Simulation summary

Co<sub>6</sub>BSn<sub>2</sub> (space group Fm-3m, no. 225) by SevenNet-0 (machine-learned potential) => lowest optical-branch frequency at the BZ center (negative for an imaginary mode) 90.66 1/cm
Zr<sub>2</sub>TaC<sub>2</sub>N (space group P3m1, no. 156), (11-20)-oriented surface, film thickness 6.5 Å by MS-PBEl => E<sub>vac</sub> − E<sub>F</sub> 3.10 eV
Au<sub>3</sub>Bi<sub>5</sub>Sb (space group P31m, no. 157), (10-10)-oriented surface, film thickness 11.7 Å by HSE06 hybrid DFT => computed E<sub>g</sub> 0.00 eV
Ti<sub>5</sub>Pt<sub>4</sub>Pd (space group P4/mmm, no. 123), (110)-oriented surface, film thickness 5.9 Å by EAM (force field) => surface energy γ 1.69 J m⁻²